{"formula": "Pt(MeCp)Me3 adsorbed on bare Si(100), with buckled dimers (p(2×2))", "case": "molecular adsorbate, areal density 0.85 nm⁻²", "xc": "RPBE-D3//r2SCAN+rVV10", "remark": "the same calculation in r2SCAN+rVV10 missed its lab check; partly dissociated, with a bond stretched by over 18%; at best metastable, as a reacted form is lower in r2SCAN+rVV10", "adsorption energy (negative if bound) [eV]": -1.58}
{"formula": "gas-phase dissociative ionization e⁻ + Ti(OiPr)2 → Ti(OiPr) + OiPr⁺ (rearranged) + 2 e⁻", "xc": "r2SCAN-D4//ωB97X-D3(BJ)", "remark": "not checked against measurements; a ground state's spin is unsure", "thermochemical threshold energy at 0 K [eV]": 10.58}